Calculated properties

A (1 0 0)-oriented surface of PbCaO<sub>2</sub> [Pmma] (film 9.8 angstroms in thickness) was studied in DFT (PBE), where its electron affinity equals 2.13 eV.
Within r2SCAN meta-GGA, a (1 0 0)-oriented surface of stannite copper cadmium germanium selenide [I-42m] (film 5.7 angstroms in thickness) is found to have an electron affinity of 4.41 eV.
Within PBE+D3(BJ), the (010) surface of MgGeP2 [Pna21] (16.3 Å film) is found to have an electron affinity of 3.84 eV.
A (0 0 1)-oriented surface of LiBeAs [P4/nmm] (film 6.1 angstroms in thickness) was studied in DFT-LDA, where its electron affinity equals 2.27 eV.
A (1 1 0)-oriented surface of zinc-blende aluminum arsenide [F-43m] (film 8.0 angstroms in thickness) was studied in HSE06 hybrid DFT, where its electron affinity equals 4.04 eV. In the lab, AlAs (zincblende, F-43m) shows an electron affinity of 3.5 eV (298 K).
Within r2SCAN meta-GGA, the (110) surface of Ba2YNbO6 [Fm-3m] (6.0 Å film) is found to have an electron affinity of 2.43 eV.
Within PBE+D3, a nanosheet of BiSb<sub>3</sub>Te<sub>6</sub> [Cm] (1 ML) is found to have an electron affinity of 4.08 eV.
Within rev-vdW-DF2, a (0 1 0)-oriented surface of GeSnO<sub>4</sub> [Cmmm] (film 6.6 angstroms in thickness) is found to have an electron affinity of 6.49 eV.
Within DFT (PBEsol), a (0 1 0)-oriented surface of MgZn<sub>3</sub>O<sub>4</sub> [Cm] (film 4.9 angstroms in thickness) is found to have an electron affinity of 3.94 eV.
Within HSEsol, a (0 0 1)-oriented surface of β-TaNO (film 7.6 angstroms in thickness) is found to have an electron affinity of 4.85 eV.
The (110) surface of MgGeAs2 [I-42d] (8.4 Å film) was studied in r2SCAN meta-GGA, where its electron affinity equals 4.37 eV.
The (11-20) surface of GeSi3 [R3m] (15.5 Å film, hydrogen-capped) was studied in r²SCAN+rVV10, where its electron affinity equals 3.65 eV.
A nanosheet of AlOCl (aluminium oxychloride) [Pmmn] (layer count 2) was studied in HSE06@PBE, where its electron affinity equals 1.40 eV.
Within PBE+D3(BJ), a (1 1 0)-oriented surface of zinc-blende gallium(III) phosphide [F-43m] (film 15.6 angstroms in thickness) is found to have an electron affinity of 4.16 eV. Measurements on it find an electron affinity of 3.45 eV (single crystal, (110) face, cleaved surface, approximate preliminary value, photoemission).
A (1 1 0)-oriented surface of zinc-blende SiGe (7.9 Å layer with hydrogen surface passivation) was studied in r2SCAN meta-GGA, where its electron affinity equals 3.25 eV.
Within r²SCANh, a nanosheet of W<sub>2</sub>Mo<sub>3</sub>S<sub>3</sub>Se<sub>7</sub> [Cm] (1 ML) (remark: doubtful) is found to have an electron affinity of 3.81 eV.
Within optB86b-vdW, a nanosheet of MoSTe [P-3m1] (layer count 5) (remark: doubtful) is found to have an electron affinity of 3.73 eV.
Within SCAN, a (11-20)-oriented surface of GaAlP<sub>2</sub> [P3m1] (film 9.6 angstroms in thickness) is found to have an electron affinity of 3.91 eV.
Within WC, a (0 1 0)-oriented surface of marcasite-type osmium diphosphide [Pnnm] (film 14.7 angstroms in thickness) is found to have an electron affinity of 4.91 eV.
Within RPBE+D3(BJ), a sheet of Sb4SeTe5 [Cm] (2 layers) (remark: doubtful) is found to have an electron affinity of 4.47 eV.
Within DFT (PBE), a (0 1 0)-oriented surface of SnS (tin(II) sulfide) [Pnma] (film 8.1 angstroms in thickness) is found to have an electron affinity of 3.99 eV. When SnS (Pnma) is measured, the electron affinity is 3.65 eV (single crystal, 300 K, XPS and IPES).
Within BLYP+D3(BJ), the (0001) surface of ilmenite-type MgSnO3 [R-3] (4.8 Å film) is found to have an electron affinity of 2.25 eV.
Within HSE06@PBE, a nanosheet of WMoS<sub>3</sub>Se [Cm] (layer count 3) (remark: doubtful) is found to have an electron affinity of 4.74 eV.
Within HSE06@PBE, the (110) surface of Si3C2Ge [C2221] (9.1 Å film) is found to have an electron affinity of 3.99 eV.
Se substituting for Cl in a sheet of AlCl3 (under +1% of biaxial strain in its plane, 4.17% Se) was studied in DFT-LDA, where its electron affinity equals 6.30 eV.
A nanosheet of Ge<sub>2</sub>SiP<sub>3</sub> [Cm] (layer count 2) was studied in RPBE+D3, where its electron affinity equals 3.98 eV.
Within r²SCAN+rVV10, the (110) surface of Rb2ClI [P4/mmm] (14.6 Å film) is found to have an electron affinity of 1.25 eV.
Within rev-vdW-DF2, a nanosheet of GeSb<sub>2</sub>STe<sub>3</sub> [R3m] (1 ML) (remark: doubtful) is found to have an electron affinity of 4.68 eV.
Within DFT (PBE), a (0001)-oriented surface of SnO<sub>2</sub> (stannic oxide) [P3<sub>2</sub>21] (film 10.6 angstroms in thickness) is found to have an electron affinity of 5.67 eV. Experiment gives SnO2 (P42/mnm) an electron affinity of 4.8 eV.
Al2 Ga1 In1 N4 (100) [I-4] (9.1 Å slab) was studied in HSEsol, where its electron affinity equals 4.18 eV.
A sheet of CdCl2-type CoCl2 [R-3m] (2 layers) was studied in MS2, where its electron affinity equals 5.17 eV.
Within r2SCAN meta-GGA, a (0 0 1)-oriented surface of periclase (magnesia) (film 8.3 angstroms in thickness) is found to have an electron affinity of 1.20 eV. In the lab, MgO (Fm-3m) shows an electron affinity of 0.85 eV.